Computed values

DFT (PBE) gives ordered Ba0.5Ca0.5HfO3 (space group Pmm2, orthorhombic) an electron effective mass of 0.66 m_e.
WC gives Al3AsSb2 (space group Imm2, orthorhombic) (remark: doubtful) an electron effective mass of 0.09 m_e.
rev-vdW-DF2 gives sodium hexafluoroantimonate (NaSbF6) (space group Fm-3m, cubic) an electron effective mass of 0.91 m_e.
DFT (PBEsol) gives Pb3Ti2SnO9 (space group Pm, monoclinic) (remark: doubtful) an electron effective mass of 3.35 m_e.
optB88-vdW predicts that GaAl6As6P (space group R3m, rhombohedral) has an electron effective mass of 0.11 m_e.
DFT (r2SCAN) gives AlBN2 (space group Pmm2, orthorhombic) an electron effective mass of 0.48 m_e.
GFN1-xTB (tight binding) predicts that ordered Hf0.25Ti0.75O2 (space group Cmmm, orthorhombic) (under biaxial strain of +1.5% in the (010) plane) (remark: doubtful) has an electron effective mass of 1.46 m_e.
DFT (PBEsol) predicts that a sheet of As4Se4BrClI2 (+0.75% uniaxial strain along a shortest lattice vector) (remark: doubtful: the k-points may have missed a band edge, or a crossing of bands) has an electron effective mass of 0.40 m_e.